DFT results

| crystal | symmetry | case | theory | average volume per atom [Å3/atom] |
|---|---|---|---|---|
| LaLuCu2O2S2 | P4mm | - | HSE | 15.9 |
| BiIn2LaTe4 | P2/m | - | HISS | 36.0 |
| Al6AsN5 | P31m | - | GGA-PBEsol | 11.9 |
| BaCaIn2Al2Te8 | P422 | - | r²SCAN | 35.9 |
| Ag2SnPbBr6 | Cm | -1% biaxial strain in the (001) plane | DFT-LDA | 33.0 |
| CsLaTe2 | R3m | - | MACE-MPA-0+D3(BJ) (machine-learned potential) | 42.7 |
| MoNbV2C3 | R3m | - | GGA-PBEsol | 10.6 |
| SnAg2Ba | R-3m | - | r2SCAN+SOC | 28.6 |